compound; system; theory; remark; sum of net atomic Bader charges over the adsorbate [e]; change in work function due to adsorption [eV]; highest adsorbate normal-mode frequency (harmonic approximation) [cm^-1]
atomic H on the (111) facet of Rh precovered with 2.5 N,N′-dimethylacetamidinate ligands per square nanometre; 1.57 nm² cell, Me-amd: N,N'-dimethylacetamidinate; rev-vdW-DF2; -; -0.19; 0.01; 1083
HCOO adsorbed on Mo(321) with a precoverage of 1.2 C6H6 nm⁻²; periodic surface cell of 1.67 square nanometres; rev-vdW-DF2; -; -0.73; -0.11; 2959
Ir(CH2CHCHCH2)Cp adsorbed on Ir(111) precovered with 1.9 (Cp) per nm²; periodic surface cell of 1.61 square nanometres; rev-vdW-DF2; the layer has a lower arrangement that the search missed; -0.03; 0.03; 3158